HSE06-D3(BJ)//r2SCAN+rVV10 run on clean Si(001)-(2×1) with rebonded SB steps, reaction Si2H6(g) → Si2H5* + H* (dissociative adsorption) at two neighbouring rebonded atoms at a step's foot (bare Si and bare Si), lateral cell area of 4.73 nm² (remark: not checked against measurements; other bonds change too; the steps were kept buckled, though a level form with spins is lower in some methods) finished: binding energy before reaction (negative if bound) = -0.94 eV
ωB97M-V/C-PCM//B3LYP-D4 with no outer waters run on [Sb(HO2)2(OH)4]⁻ + H2O2 = [Sb(HO2)3(OH)3]⁻ + H2O (aqueous), ligand, in any protonation state: peroxide (remark: not checked against measurements, and ωB97M-V/SMD's mean absolute error on binding constants is 8.1 log units) finished: logarithm of the equilibrium constant (log_10 K) at 25 °C = -1.3
transition-state theory on rev-vdW-DF2//r2SCAN+rVV10 run on amorphous SiO2 with 4.1 OH/nm², reaction MoF6 → MoF5* + F* at a full inhibitor layer of trimethoxy(propyl)silane (bound by Si(nPr)(OMe)3 + H* → SiC5H13O2* + CH4O; 2.8 per nm²), less one molecule per cell,, 1.45 nm² surface unit cell, gas-phase pressure of 10 Pa (remark: not checked against measurements; a product has no bond to the surface, and might desorb; an unconfirmed saddle; one patch of a glass that a learned potential made; the slab has a lower form; with estimated vibrations) finished: log10 of the rate constant of the reverse reaction in s⁻¹ at 400 °C = 1.1
r2SCAN+rVV10 run on GaN (wurtzite), Ca content 8.33% and Ta content 4.17% of cation sites, no applied stress, one quasirandom Ga42Ca4Ta2N48 supercell, single-domain homogeneous reversal by way of the h-BN-type structure (remark: not checked against measurements) finished: ferroelectric switching barrier = 374.4 meV per formula unit, total energy change on polarization reversal with the dopant configuration frozen = 4.2 meV per formula unit, half the switched polarization along c = 126.7 μC/cm2
ωB97M-V//r2SCAN+rVV10 run on amorphous Si3N4 with 4.3×10¹⁴ cm⁻² NH2 and 4.3×10¹⁴ cm⁻² NH, reaction N-H* + Ru(EtCp)(NC4H4) → N-Ru(EtCp)* + pyrrole (Ru(EtCp)(NC4H4) = (ethylcyclopentadienyl)(pyrrolyl)ruthenium), slab cell with a surface area of 1.16 nm² (remark: not checked against measurements; its edge-sharing tetrahedra may be unusually reactive; one patch of a glass that a learned potential made; the slab has a lower form) finished: reaction energy with the products still adsorbed, referenced to the separated reactants = 0.35 eV, reaction energy between isolated reactants and isolated products = 1.58 eV, ΔE_des (gaseous product) = 1.23 eV
r2SCAN meta-GGA run on Re substituting for Mo at the Σ9 (114)[1-10] symmetric tilt grain boundary in bcc Mo, GB coverage: 1 Re/(0.21 nm²), loading: tension along the GB normal, T: 0 K, lateral lattice: fixed, bicrystal: 36 sites, min. width: 4.5 Å, GB spacing: 14 Å finished: mean lateral stress (at the highest normal stress, tension positive) = 17.2 GPa, shear stress on the boundary plane (at the highest normal stress) = 0.0 GPa
PBEsol on rescaled r2SCAN geometries run on NiSi2 (Fm-3m), free-standing 0.62 nm thick (111) film, 6 atomic layers, both faces Si-terminated and cut 0.78 Å above the next Ni layer, with 8 O atoms/nm² adsorbed in an ordered layer on the top face, 300 K, current along [1-21] (remark: not checked against measurements) finished: ballistic electrical conductance per unit transverse length = 3.25 G₀/nm, specific ballistic conductance Gb/A = 0.404 ×10¹⁵ S/m², Sharvin conductance per unit area relative to the bulk value = 0.664, CRTA conductivity divided by the bulk value at identical τ = 0.480
rev-vdW-DF2 run on the reaction Ti(CH2)Cl3* → TiCl3* + CH2* on Al-terminated Al3Ti(110) (remark: this method missed its lab check) finished: reaction barrier measured from the adsorbed reactant = 0.70 eV
r2SCAN meta-GGA run on N vacancy in the near-interface region of a SiO2/Si3N4 heterostructure, at a depth of 1.1 Å in amorphous Si3N4 from interface 2, 3-fold coordinated by Si (remark: one site in one model; the defect moves or rebonds away from this site; the same calculation in HSE06 missed its lab check) finished: trap energy ET − EV for the +1/0 transition, with respect to the a-Si3N4 valence band = 1.63 eV, trap energy ET − EV for the 0/-1 transition, with respect to the a-Si3N4 valence band = 2.13 eV
r2SCAN+rVV10 run on amorphous SiBCN (hydrogen content 8 at.%, cell composition Si28B24N54C8H10), reaction Si-C + NH3 → Si-NH2 + H-C of one molecule with one Si-C bond, arithmetic mean across 3 typical bonds (remark: this method missed its lab check on reaction energies; the glass is a bond-switching model; this glass's gap and easiest reactions may be those of defects; many such bonds gave no path; at some sites the attacked bond doesn't fully break) finished: energy change on reaction, starting from the free gas and the gas-free glass (negative when favoured) = 3.11 eV
DFT-LDA run on polar o-HfO2 with 3.12% of the cations replaced by Be and 1.56% of the O sites left vacant as compensation, (001) film with εxx = εyy = +2% in the film plane, one quasirandom Hf31BeO63 supercell, monodomain, index 1 for the long axis, index 3 for the polarization direction relative to fluorite (remark: not checked against measurements) finished: piezoelectric coefficient e33 = -2.31 C/m2, piezoelectric coefficient e31 = -2.16 C/m2, piezoelectric coefficient e32 = -1.66 C/m2, piezoelectric coefficient e15 = -0.34 C/m2, piezoelectric coefficient e24 = 0.46 C/m2
B2GP-PLYP-D3(BJ)//ωB97X-D3(BJ) run on gas-phase dissociative ionization e⁻ + MoCp(allyl)(CO) → Mo(allyl)(CO) + Cp⁺ + 2 e⁻ (remark: not checked against measurements; a ground state's spin is unsure; spin-contaminated) finished: Eth (thermochemical, 0 K) = 13.01 eV
r2SCAN meta-GGA run on melt-quenched amorphous InGaZnO4 (quench rate 270 K/ps), O atom (neighbours Zn at 1.90 Å (which has 4 O), Zn at 2.00 Å (4 O), Zn at 2.02 Å (5 O), Zn at 2.10 Å (4 O); 2.6 Å from the defect) at interstitial H (charge -1; as H on metal; nearest metals Zn at 1.7 Å, Zn at 1.7 Å, Zn at 2.4 Å, Zn at 2.5 Å and Zn at 3.0 Å) (remark: such values missed their lab check; a learned potential made the glass; usually not the lowest form at this charge) finished: ¹⁷O quadrupolar coupling constant C_Q = 4.35 MHz, quadrupole asymmetry parameter η = 0.34
r2SCAN on r2SCAN+rVV10 geometries run on silicon-rich hydrogenated amorphous silicon nitride (SiN:H) with 13% H (modelled as Si52N56H16), reaction Si-N + NH3 → Si-NH2 + H-N of one molecule with one Si-N bond, mean over 3 typical bonds (remark: barely checked against measurements; the glass is a bond-switching model; probably about 0.2 eV too low, to judge by coupled cluster on molecules; many such bonds gave no path; at some sites the attacked bond doesn't fully break; at some sites it includes a lasting rearrangement of the glass; at some sites a higher saddle may lie on the way) finished: energy of the activated complex relative to the free gas and the bare glass = 2.80 eV
transition-state theory on optB88-vdW//r2SCAN+rVV10 (no better than guessing on published processes) run on clean W(110) vs. a-Si3N4, σ(NH2) = 4.3 nm⁻², σ(NH) = 4.3 nm⁻², initial uptake of tetrakis(ethylmethylamido)hafnium after the inhibitor trimethoxy(propyl)silane (100 Pa; a layer with a one-molecule gap in each cell wherever it stays), precursor supplied at 10 Pa (remark: r2SCAN+rVV10 missed its lab check on sticking probabilities; first steps on ideal surfaces, not a film's selectivity; one patch of a glass that a learned potential made; the slab has a lower form; this approach missed its lab check on selectivity) finished: log10(R_W(110)/R_Si3N4) for uptake at 150 °C = -0.1
r2SCAN meta-GGA run on amorphous oxide with a metal composition of In:Ga:Zn = 1:4:1, Ga atom (bonded to 4 O; 3.53 Å from the defect) at an O vacancy holding one H (charge -1; as H on metal; the missing O was bonded to 3 Ga; nearest metals Ga at 1.8 Å, Ga at 2.2 Å, Ga at 2.4 Å, Ga at 2.8 Å and Zn at 3.2 Å) (remark: such values missed their lab check; a learned potential made the glass; it may ionize in a larger cell; metals trap two of the electrons, and in HSE06 such forms are almost never as stable as charge +1) finished: ⁷¹Ga quadrupole coupling constant (C_Q) = 20.6 MHz, quadrupole asymmetry parameter η = 0.70